According to r²SCAN molecular dynamics, one impact of a neutral 25 eV Ar atom on hydroxylated (1̄11) surface of monoclinic HfO₂, with 2.3 terminal and 2.3 bridging OH per nm², after 3.1 OH per nm² have been exchanged for Cl (normal incidence, aimed 0.1 Å from the highest Hf atom, on a line passing 1.87 Å from O at the top and 0.10 Å from Hf 1.0 Å below the top, slab at 0 K, depth measured below the host's highest atom, negative above it) (remark: the total energy wasn't well conserved; one trajectory, not a mean) has a gain in potential energy (at 519.5 fs) of 5.27 eV.
According to r2SCAN, a Ga atom (bonded to 4 O; 3.68 Å from the defect) at an O vacancy with one H 3.0 Å away (charge -1; as H on metal; the missing O was bonded to 2 Ga and 1 Zn; the metals nearest to the vacant site are Zn at 1.8 Å, In at 2.0 Å, In at 2.5 Å, Ga at 3.3 Å and Ga at 3.5 Å) in amorphous oxide with a metal composition of In:Ga:Zn = 2:3:1 (remark: such values missed their lab check; a learned potential made the glass; metals trap two of the electrons, and in HSE06 such forms are almost never as stable as charge +1; includes a lasting rearrangement of the glass) has a quadrupole coupling C_Q of ⁷¹Ga of -16.4 MHz and a field-gradient asymmetry η of 0.31.
According to r2SCAN, brittle cleavage parallel to the (101) crystallographic plane of Ga₂O₃ in C2/m, #12 (β-Ga₂O₃-type cell with a longest and b shortest, β = 104°, split along a corrugated surface, sides interdigitated by 1.27 Å and both ending in gallium atoms) (remark: not checked against measurements; may depend on the slab's thickness; the clean faces are a reconstruction, which may need heat to form) has a relaxed work of separation (both faces together, in the 1×1 cell) of 3.07 J/m².
According to PBEsol ΔSCF on r²SCAN+rVV10 geometries, a Si atom (in C4H13N2Si; bonded to H and 2 N, and to N of the surface) of reacted SiH(NMe2)3 (split into C4H13N2Si (on Ga and N) and C2H6N (on Ga)) on bare GaN(101̄0) surface (1.01 nm⁻² coverage) (remark: its lab check passed, but had no case like this; other products may be lower) has a core-level Si 2p3/2 binding energy (from the vacuum level of the adsorbate-free surface, calibrated to one measured line) of 106.40 eV.